Calculated properties

* Ti3Al7 (P-1): r²SCAN+SOC average DOS within approximately ±0.4 eV of the Fermi level 0.437 states/eV per atom